crystal	space group	case	functional	remark	result	observed
C4H3N3	Pc, No. 7	[001] axis strained by +4.5%, remaining dimensions unchanged	r2SCAN+D3(BJ)	doubtful	reciprocal of the direction-averaged inverse hole effective mass 5.525 mₑ	-
Nb-Au compound NbAu	P4/mmm, No. 123	-	AM05	-	electronic density of states near the Fermi level (within about 0.2 eV) 0.865 states/eV per atom; ⟨vF⟩ 5.356 10⁵ m/s	-
Ta2Cr3Fe	R-3m	-	r²SCAN	-	V/N 13.6 A^3/atom	-
BaMg2Si2O7	C2/c	+3% biaxial strain in the (001) plane	PET-MAD-S 1.6 (machine-learned potential)	without LO-TO splitting	ω_max(Γ) 1022 cm⁻¹	-
Sc-Ti-Mn-Co compound Sc4TiMnCo6	P-3m1, No. 164	-	PET-OMat-S (machine-learned potential)	-	V/N 14.1 A^3/atom	-
AgAu4Sn	F-43m	-	PBEsol	-	lowest zone-centre optic mode frequency (negative when imaginary) -54.70 cm⁻¹	-
Y2Co4SiGe	Amm2, No. 38	alternating spin-up and spin-down (010) planes	PBEsol	-	net magnetization 0.00 μ_B/atom	-
Ti4Ir2Si3Ge	Cm, No. 8	-	r²SCAN	-	E_form -0.90 eV per atom	-
tin sulfide SnS	P63mc, No. 186	-	HSE06	doubtful: it includes the strain energy of another functional's geometry	E_form -0.21 eV per atom	SnS (Pnma): formation enthalpy = -100 kJ/mol (298 K)
strontium iron selenide SrFe2Se4	I4/m, No. 87	-	v2-sregTM	-	electronic density of states near the Fermi level (within about 0.2 eV) 0.789 states/eV per atom; spin polarization near EF 21.60 %; maximum site-projected spin moment 1.797 μ_B	-
alpha-KrF2	-	P = 1 GPa	r2SCAN+D3(BJ)	-	V/N 17.2 A^3/atom	-
magnesium mercury sulfide Mg2Hg3S5	I-4m2, No. 119	-	r²SCAN	-	V/N 24.6 A^3/atom	-
Mn-Co-Ga compound MnCo4Ga3	P4/mmm, No. 123	-	r²SCAN	doubtful	net magnetization 0.60 μ_B/atom	-
yttrium scandium bismuth sulfide Y2Sc2BiS3	Cmmm, No. 65	-	SCAN	-	electronic density of states near the Fermi level (within about 0.2 eV) 0.416 states/eV per atom	-
RuCu3Al6	P3m1	+3.6% shear strain between [1-100] and [0001]	LDA	-	electronic density of states near the Fermi level (within about 0.2 eV) 0.206 states/eV per atom	-
Sc6Co3AsP2	C2, No. 5	P = 5 GPa	HSE06	-	calculated band-gap energy 0.00 eV	-
TaRuNi4	F-43m	-	HSE06	-	electronic density of states near the Fermi level (within about 0.2 eV) 0.692 states/eV per atom; spin polarization near EF -42.12 %; maximum site-projected spin moment 1.231 μ_B	-
Mn-Pt-Pd-Ni compound Mn2PtPdNi2	P4/mmm, No. 123	P = 6 GPa	LDA	-	net magnetization 1.18 μ_B/atom	-
zinc tin arsenide Zn2SnAs3	Cm, No. 8	-	rSCAN	-	electronic density of states near the Fermi level (within about 0.2 eV) 0.399 states/eV per atom	-
Ga4Al2P3As3	Pm	+3.6% uniaxial strain along [100]	PBEsol	-	V/N 21.9 A^3/atom	-
V-Ta-Ir compound V4TaIr5	P4/mmm, No. 123	-	r²SCAN	-	electronic density of states near the Fermi level (within about 0.2 eV) 1.013 states/eV per atom	-
NbMoSiC3	P3m1	P3m1 order with 21% unlike pairs	PET-OMat-S (machine-learned potential)	-	V/N 12.6 A^3/atom	-
MgRuCuZn	Pmmm	+2.4% biaxial strain in the (001) plane	HSE06	-	electronic density of states near the Fermi level (within about 0.2 eV) 0.257 states/eV per atom; ⟨vF⟩ 7.201 10⁵ m/s	-
copper gallium aluminum selenide Cu2GaAlSe4	Aem2, No. 39	+3.6% biaxial strain parallel to (001)	LC-ωPBE	-	calculated band-gap energy 5.49 eV	unstrained CuAl0.5Ga0.5Se2 (alloy): band gap = 2.21 eV (single crystal, 10 K, from A exciton series, wavelength-modulated reflectivity)